Simulation summary

EuSnN2 [P3m1] | MACE-MPA-0 (machine-learned potential) | C44: 5.59 GPa | Hill-averaged Poisson ratio: 0.454 | polycrystalline longitudinal sound velocity: 3.313 km s⁻¹ | polycrystalline transverse sound velocity: 0.966 km s⁻¹ | Debye temperature from elastic wave velocities: 125.2 K